Computed values

With ωB97M-V//r2SCAN+rVV10, we obtain for ZrCl₄/H₂S-precovered zinc-blende ZnS(110) (one H₂S per top Zn, 33% split into SH and H) (not dissociated, surface concentration 0.82E14 cm-2) (remark: not checked against measurements; at best metastable, as a reacted form is lower in r2SCAN+rVV10) an E_ads (negative for stable adsorption) of -1.09 eV.

Calculations on the reaction Al(Me-amd)I2* → Al(Me-amd)I* + I* on Al-terminated NiAl(100) (Me-amd: N,N'-dimethylacetamidinate) with optB88-vdW//rev-vdW-DF2 (remark: the same calculation in rev-vdW-DF2 missed its lab check; a bond is so stretched that an adsorbate may be little more than its pieces; close to its periodic image, so may depend on the cell's size; no saddle was found on the path) yield an E_a along the proposed path (from the adsorbed reactant) of 0.19 eV.

With RPBE, we obtain for an ordered substitutional alloy with In occupying 1/16 of the Ge sites in germanium in Fd3̄m (F4̄3m Ge₁₅In cell, zero net charge, [111] tensile loading, transverse and shear stresses relaxed) (remark: not checked against measurements; earlier instabilities weren't tested) an ideal tensile strength (ITS, first local maximum in true stress) of 9.42 GPa, an ε_eng at peak tensile stress of 16.2 % and a solute-induced relative change in the host's ideal strength in tension of -13.6 %.

With r2SCAN, we obtain for an Ag interstitial in corundum (alumina) (lowest-energy configuration for each charge state) (remark: the same atoms are lower as another defect; the supercell may bias an open shell's anisotropy; not checked against measurements) a lowest of the three principal elastic dipole components, charge +3, Fermi level pinned to the VBM (positive = lattice dilation) of 20.6 eV, an intermediate principal double-force moment of the defect (elastic dipole, positive = expansive), charge +3, Fermi level at the top of the valence band of 20.6 eV and an elastic dipole tensor, max. principal value (q = +3, E_F at VBM, > 0 for expansion) of 58.6 eV.

With HSE06, we obtain for interstitial O close to the interface of Al₂O₃ on the As-terminated (001) surface of In₀.₅Ga₀.₅As (0.4 Å into the In0.5Ga0.5As from interface 1, the upper As-terminated (001) face of In0.5Ga0.5As against Al2O3, bonded to 3 Al at charge 0, bonded to 3 Al at charge -2) (remark: one site in one model; the glass itself may hold the carrier; the defect moves or rebonds away from this site; its depth differs with its charge; this method missed its lab check) a vertical charge transition level above the In₀.₅Ga₀.₅As VBM (charge -1 → -2) of 1.01 eV, an E_rel (q: -1 → -2, after the vertical transition) of 0.51 eV, a vertical charge transition level above the In₀.₅Ga₀.₅As VBM (charge -2 → -1) of -0.03 eV, an E_rel (q: -2 → -1, after the vertical transition) of 0.53 eV and a ΔQ (-1/-2) of 6.6 amu^½ Å.

Calculations on Os on Ti's site in rutile TiO2 in P42/mnm (net spin 2 μB at charge 0 and 1 μB at charge -1) with DD-r2SCAN (remark: the carrier changes its orbital on the way; depends on the cell's size; such barriers missed their lab check, and real ones can be far lower) yield an activation barrier for capture of an electron at charge 0, Marcus model of 0.00 eV.

With r2SCAN on r2SCAN+rVV10 geometries, we obtain for intact adsorbed Hf(MeCp)2Me(OMe) on β-Si₃N₄(0001) surface with 6.0 NH₂ and 6.0 NH groups per nm² (adsorbed at an areal density of 0.67/nm²) a change in the vacuum energy level from the adsorbate-free to the adsorbate-covered surface of 0.41 eV.

With r2SCAN on HSE06 geometries, we obtain for the Ga–Ti complex (Ga_{Mg}–Ti_{Mg}) in rock salt magnesium oxide (charge 0, spin 1/2, about C2v symmetry, nucleus: O with 5 Mg at 2.09 to 2.13 Å and 1 Ti at 2.34 Å, 2.34 Å from the atom with the most spin, mean of 2 alike) (remark: this charge is never the stable one; in a test radical the isotropic part was over 25% off the all-electron value) a ¹⁷O isotropic hyperfine coupling constant of -0.51 MHz and a ¹⁷O dipolar hyperfine coupling T (A∥ = a_iso + 2T) of -0.56 MHz.

With ωB97X-D3(BJ), we obtain for gaseous W(CO)4(NMe3) (name: tetracarbonyl(trimethylamine)tungsten) a smallest tungsten–carbon internuclear separation (central atom to ligand) of 1.933 Å, a longest W(center)–C(ligand) distance of 2.040 Å, a R_W–N of 2.301 Å, a C-W-C bond angle (min.) of 86 deg, a maximum bond angle θ(C-W-C) of 170 deg and a smallest C–W–N bond angle of 95 deg.

With LAK ΔSCF on r2SCAN geometries, we obtain for an O atom (of a hydroxyl; neighbours In at 2.24 Å (which has 6 O), In at 2.25 Å (5 O), Zn at 2.27 Å (5 O); H at 0.970 Å; 0.97 Å from the defect) at interstitial H (charge +1; as a hydroxyl; nearest metals In at 2.6 Å, In at 2.6 Å, Zn at 2.7 Å, Zn at 2.7 Å and In at 3.0 Å) in amorphous oxide with a metal composition of In:Ga:Zn = 5:1:6 (remark: a learned potential made the glass; without the cell's charged background, about 0.2 eV higher per unit of positive charge) a XPS chemical shift ΔE_b of the O 1s level relative to its mean in the defect-free film of 1.48 eV.

With r2SCAN, we obtain for W on Zn's site with added H near the interface of amorphous Al2O3 on amorphous InGaZn4O7 (6.9 Å into the amorphous InGaZn4O7 from interface 1) (remark: one site in one model; this method missed its lab check) an oxygen-hydrogen bond length, charge state +5 of 0.976 Å, a harmonic-approximation O-H stretch wavenumber ν̃ at q = +5 of 3524 1/cm, an anharmonic O–H stretching frequency, charge state +5 of 3293 1/cm, a harmonic O-D stretching-mode wavenumber in the +5 charge state of 2565 1/cm and an O-D stretch frequency including anharmonicity, defect charge +5 of 2443 1/cm.

Calculations on gaseous C2H5I (name: iodoethane) with G0W0@ωB97X-D3(BJ)//ωB97X-D3(BJ) yield an IE of occupied level 7, numbered from the top with degenerate levels merged of 20.0 eV.